With r2SCAN on r2SCAN+rVV10 geometries, we obtain for a freestanding anatase-phase (I41/amd) TiO2 nanosheet with (100) faces and 8 cation layers (2×1 lateral cell, per face 2 × 3 O taken out and 2 × 2 N put in their place, per 72 Å² cell) (remark: not checked against measurements) a γ_surf (mean of both faces, relative to the crystal and free NH3 and H2O at 0 K) of 2.9 J/m², a substitution energy relative to the bare film per 3 O replaced with 2 N, with NH3 as reactant and H2O as product (negative if favourable) of 4.847 eV and an absolute value of the vacuum-level discontinuity across the film of 0.00 eV.
Calculations on a (775)-oriented surface of Co (space group Fm-3m) (unreconstructed (111) vicinal) with r2SCAN+rVV10 on rescaled PBEsol geometries (remark: not checked against measurements) yield a γ_surf of 2.9 J/m². Experiment gives Co (Fm-3m) a mean surface energy of 1.95 J/m² (solid-vapour, near melting point).
With r2SCAN+rVV10, we obtain for a free-standing wurtzite (P6_3mc) ZnO(0001) slab with 6 cation layers (p(2×2), 1 extra O²⁻ on the + face and 1 O²⁻ vacancies on the − face per 36 Å² cell) (remark: not checked against measurements; unsure, as the film's gap is nearly or fully closed in r2SCAN+rVV10) a γ_surf (mean of both faces) of 1.8 J/m², an energy referenced to the bulk hexagonal wurtzite (P63mc) crystal of 334.6 meV per cation and a vacuum level step across the film (positive-polarization side minus negative-polarization side) of 0.12 eV.
Calculations on an unsupported 8-cation-layer Hf0.5Zr0.5O2 (201) slab cleaved from the antipolar Pbca phase (indices defined for lattice constants 10.0, 5.2, 5.1 Å, hafnium and zirconium occupying alternate planes, double-sided adsorption with 3 H2O per side in a 75 Å² cell) with LDA on r2SCAN+rVV10 geometries (remark: the same calculation in r2SCAN+rVV10 missed its lab check) yield a γ_surf (mean of both faces, relative to the crystal and free H2O at 0 K) of 0.5 J/m² and a binding energy per adsorbed H2O relative to the pristine film (negative for favorable binding) of -2.040 eV.